Calculated properties

PBE predicts that Sr3HfTi2O9 (P4/mmm) (at 12 GPa) has a volume of 12 Å³/atom.

SevenNet-l3i5 (machine-learned potential) gives Ba3CdF8 (Pm) (uniaxial strain ε = +1.2% along [100]) a volume of 18 Å³/atom.